With r²SCAN, we obtain for KDP (KH<sub>2</sub>PO<sub>4</sub>) (space group I-42d) a distance to the next valence band of 0.00 eV. With r²SCAN+rVV10, we obtain for C<sub>20</sub>H<sub>18</sub>N<sub>8</sub>NiS<sub>4</sub> (space group P-1) a distance to the next valence band of 0.80 eV. Calculations on Rb<sub>3</sub>Ca<sub>2</sub>H<sub>4</sub>F<sub>3</sub> (space group Immm) with r²SCAN yield a distance to the next valence band of 0.00 eV. Calculations on Li<sub>2</sub>BaGeS<sub>4</sub> (space group I-42m) with r²SCAN yield a distance to the next valence band of 0.31 eV. With r²SCAN, we obtain for Ba<sub>2</sub>Nb<sub>2</sub>O<sub>7</sub> (space group C2/m) a distance to the next valence band of 0.05 eV. With r²SCAN+rVV10, we obtain for NaGe<sub>3</sub>SbTe<sub>5</sub> (space group R3m) a distance to the next valence band of 0.06 eV. With r²SCAN+rVV10, we obtain for C<sub>10</sub>H<sub>28</sub>N<sub>32</sub>O<sub>8</sub> (space group P-1) a distance to the next valence band of 0.58 eV. With r²SCAN, we obtain for CsErP4O12 (space group P21/c) a distance to the next valence band of 0.00 eV. Calculations on Li<sub>3</sub>TbDy<sub>2</sub>S<sub>6</sub> (space group C2/m) with r²SCAN yield a distance to the next valence band of 0.07 eV. Calculations on LaNbRh<sub>2</sub>Bi<sub>2</sub> (space group Pmn2<sub>1</sub>) with r²SCAN yield a distance to the next valence band of 0.10 eV. With r²SCAN+rVV10, we obtain for C<sub>7</sub>H<sub>9</sub>AuCl<sub>2</sub>N (space group C2/m) a distance to the next valence band of 0.04 eV. With r²SCAN, we obtain for Na<sub>4</sub>LiIO<sub>6</sub> (space group C2/m) a distance to the next valence band of 0.13 eV. With r²SCAN, we obtain for Sr<sub>2</sub>CeZnS<sub>5</sub> (space group Cmc2<sub>1</sub>) a distance to the next valence band of 0.13 eV. Calculations on Hg<sub>2</sub>VO<sub>3</sub>(PO<sub>4</sub>) (space group Cm) with r²SCAN yield a distance to the next valence band of 0.56 eV. With r²SCAN+rVV10, we obtain for K<sub>2</sub>BaThS<sub>4</sub> (space group P2/m) a distance to the next valence band of 0.06 eV. Calculations on Tl2NbO3F (space group I4mm) with r²SCAN+rVV10 yield a distance to the next valence band of 0.51 eV.